Simulation summary

H2 on the clean Ta-terminated (0001) surface of θ-TaN, coverage 1.12 per nm², reacted: split into 2 × H (on Ta), 1 H-H bond opened by RPBE (remark: the surface is metastable, as it has a lower form) -> closest bonding distance of adsorbate H to surface Ta 2.02 Å